Formula	Case	Method	Result
single gas-phase pair of neutral I and Os atoms	lowest electronic state found, unrestricted calculation	scalar-relativistic r²SCAN	expectation value of S² at a separation of 1.5 Å 0.76; expectation value of S² at a separation of 1.6 Å 3.77; expectation value of S² at a separation of 1.8 Å 3.78; expectation value of S² at a separation of 2 Å 3.78; expectation value of S² at a separation of 2.2 Å 3.79; expectation value of S² at a separation of 2.4 Å 3.80
single gas-phase pair of neutral Xe and Lu atoms	lowest electronic state found, unrestricted calculation	scalar-relativistic r²SCAN	expectation value of S² at a separation of 0.4 Å 1.76; expectation value of S² at a separation of 0.45 Å 1.75; expectation value of S² at a separation of 0.5 Å 0.75; expectation value of S² at a separation of 0.6 Å 0.75; expectation value of S² at a separation of 0.7 Å 0.75; expectation value of S² at a separation of 0.8 Å 0.75
single gas-phase pair of neutral Mg and Fe atoms	lowest electronic state found, unrestricted calculation	scalar-relativistic r²SCAN	expectation value of S² at a separation of 1.6 Å 6.08; expectation value of S² at a separation of 1.8 Å 6.12; expectation value of S² at a separation of 2 Å 6.16; expectation value of S² at a separation of 2.2 Å 6.20; expectation value of S² at a separation of 2.4 Å 6.22
single gas-phase pair of neutral Sc and Tl atoms	lowest electronic state found, unrestricted calculation	scalar-relativistic r²SCAN	expectation value of S² at a separation of 0.7 Å 6.02; expectation value of S² at a separation of 0.8 Å 6.02; expectation value of S² at a separation of 0.9 Å 6.02; expectation value of S² at a separation of 1 Å 2.01; expectation value of S² at a separation of 1.1 Å 2.01; expectation value of S² at a separation of 1.2 Å 6.01
single gas-phase pair of neutral Ge and Hf atoms	lowest electronic state found, unrestricted calculation	scalar-relativistic r²SCAN	expectation value of S² at a separation of 0.35 Å 2.01; expectation value of S² at a separation of 0.4 Å 0.00; expectation value of S² at a separation of 0.45 Å 0.00; expectation value of S² at a separation of 0.5 Å 0.00; expectation value of S² at a separation of 0.6 Å 2.01; expectation value of S² at a separation of 0.7 Å 2.01
an isolated pair of neutral Hf and W atoms	lowest electronic state found, spin-unrestricted	scalar-relativistic r²SCAN	expectation value of S² at a separation of 1.5 Å 0.00; expectation value of S² at a separation of 1.6 Å 2.01; expectation value of S² at a separation of 1.8 Å 2.02; expectation value of S² at a separation of 2 Å 2.42; expectation value of S² at a separation of 2.2 Å 6.06
single gas-phase pair of neutral Ti and Zn atoms	lowest electronic state found, unrestricted calculation	scalar-relativistic r²SCAN	expectation value of S² at a separation of 0.5 Å 2.01; expectation value of S² at a separation of 0.6 Å 6.02; expectation value of S² at a separation of 0.7 Å 6.02; expectation value of S² at a separation of 0.8 Å 6.03; expectation value of S² at a separation of 0.9 Å 6.03; expectation value of S² at a separation of 1 Å 6.03
single gas-phase pair of neutral Mo and Sn atoms	lowest electronic state found, unrestricted calculation	scalar-relativistic r²SCAN	expectation value of S² at a separation of 0.8 Å 0.00; expectation value of S² at a separation of 0.9 Å 0.00; expectation value of S² at a separation of 1 Å 0.00; expectation value of S² at a separation of 1.1 Å 0.00; expectation value of S² at a separation of 1.2 Å 0.00; expectation value of S² at a separation of 1.3 Å 0.00
single gas-phase pair of neutral Si and I atoms	lowest electronic state found, unrestricted calculation	scalar-relativistic r²SCAN	expectation value of S² at a separation of 0.6 Å 0.75; expectation value of S² at a separation of 0.7 Å 0.77; expectation value of S² at a separation of 0.8 Å 0.79; expectation value of S² at a separation of 0.9 Å 0.80; expectation value of S² at a separation of 1 Å 0.78; expectation value of S² at a separation of 1.1 Å 0.77
an isolated pair of neutral Cr and Br atoms	lowest electronic state found, spin-unrestricted	scalar-relativistic r²SCAN	expectation value of S² at a separation of 2 Å 8.78
an isolated pair of neutral Ni and Se atoms	lowest electronic state found, spin-unrestricted	scalar-relativistic r²SCAN	expectation value of S² at a separation of 0.6 Å 0.00; expectation value of S² at a separation of 0.7 Å 0.00; expectation value of S² at a separation of 0.8 Å 0.00; expectation value of S² at a separation of 0.9 Å 0.00; expectation value of S² at a separation of 1 Å 0.00; expectation value of S² at a separation of 1.1 Å 2.01
an isolated pair of neutral Ag and Tl atoms	lowest electronic state found, spin-unrestricted	scalar-relativistic r²SCAN	expectation value of S² at a separation of 0.9 Å 2.01; expectation value of S² at a separation of 1 Å 2.01; expectation value of S² at a separation of 1.1 Å 2.02; expectation value of S² at a separation of 1.2 Å 2.01; expectation value of S² at a separation of 1.3 Å 2.04; expectation value of S² at a separation of 1.4 Å 2.01